[DFT-PBE] ZrHfO4 (Pmmn, no. 59), on the lattice of ZrTiO4 (remark: doubtful): directionally averaged hole effective mass (harmonic mean) = 1.149 m0
[DFT-PBEsol] KLaZr2O6 (I-42m, no. 121), +1.2% biaxial strain in the (001) plane: electron effective mass = 1.57 m0
[RPBE] ScInO3 (C2/m), on the lattice of ScGaO3 (remark: doubtful): directionally averaged hole effective mass (harmonic mean) = 1.094 m0
[DFT (LDA)] MnSnN2 (P3m1, no. 156), +0.75% biaxial strain in the (0001) plane: electronic DOS in a window of about ±0.2 eV centered on the Fermi energy = 0.491 states/eV per atom, spin polarisation near the Fermi level = -22.92 %, largest local magnetic moment (spin contribution) = 2.192 μB